Computed values

Calculations on Va_Hf-W_Hf in HfZrO4 (space group Pc) (polar orthorhombic phase, Hf and Zr in alternate (001) planes, charge -3, spin 1/2, about C1 symmetry, nucleus: W with 7 O at 1.82 to 2.32 Å, part of the defect and with the most spin) with HSE06 (remark: transition-metal guests' couplings missed their lab check; the orbital term is left out, and may be large; the isotropic part lacks core polarization; in a test radical the isotropic part was over 25% off the all-electron value) yield an axial ¹⁸³W hyperfine coupling b (A∥ = a + 2b) of 32.9 MHz.